RbSb (space group P2_12_12_1) by r2SCAN+rVV10 -> volumetric mass density 4.11 g/cm3, cohesion energy 2.38 eV atom⁻¹ [expt.: density = 4.08 g/cm³ (X-ray)]
As2Np4Te (space group I-42d) by PBE -> volumetric mass density 11.70 g/cm3, energy above the convex hull of competing phases 107 meV/atom, cohesion energy 4.64 eV atom⁻¹, density of states at the Fermi energy 3.29 per eV per atom
LiVCl3 (space group R3c) by r2SCAN -> volumetric mass density 2.80 g/cm3, energy above the convex hull of competing phases 33 meV/atom, cohesion energy 3.85 eV atom⁻¹
LiMnO5P (space group R32) by r2SCAN+U -> volumetric mass density 3.53 g/cm3, energy above the convex hull of competing phases 77 meV/atom
MgC2O4·2H2O (space group Fddd) by r2SCAN+D3 -> volumetric mass density 1.93 g/cm3, energy above the convex hull of competing phases 39 meV/atom
V5O3 (space group I4/mmm) by r2SCAN -> volumetric mass density 5.83 g/cm3, cohesion energy 5.63 eV atom⁻¹
Gd2O5U (space group R-3m) by r2SCAN -> volumetric mass density 9.38 g/cm3, energy above the convex hull of competing phases 37 meV/atom, cohesion energy 7.13 eV atom⁻¹
ThTiI6 (space group R-3) by r2SCAN+rVV10 -> volumetric mass density 5.44 g/cm3, energy above the convex hull of competing phases 68 meV/atom, cohesion energy 3.65 eV atom⁻¹
F6HgW (space group R-3), nonmagnetic calculation by r2SCAN+rVV10 -> volumetric mass density 5.77 g/cm3, cohesion energy 4.27 eV atom⁻¹
InSiTe3 (space group R-3) by PBE -> volumetric mass density 5.05 g/cm3, energy above the convex hull of competing phases -32 meV/atom, cohesion energy 3.04 eV atom⁻¹
CCo2Fe4Ni2 (space group I4/mmm) by r2SCAN -> volumetric mass density 7.96 g/cm3, cohesion energy 4.98 eV atom⁻¹, density of states at the Fermi energy 0.617 per eV per atom
TlOF (thallium(III) oxyfluoride) (space group P4/nmm) by r2SCAN -> volumetric mass density 9.75 g/cm3, energy above the convex hull of competing phases 114 meV/atom, cohesion energy 3.22 eV atom⁻¹, density of states at the Fermi energy 0.09 per eV per atom [expt.: TlOF (cubic, I213): density = 9.9 g/cm³]